Simulation summary

compound  symmetry  theory  formation energy per atom [eV atom⁻¹]
Rb₃TaTe₄  Cmc2₁  GGA-PBE  -0.80
La₂MgBe₂O₆  R3̄m  r2SCAN+rVV10  -3.20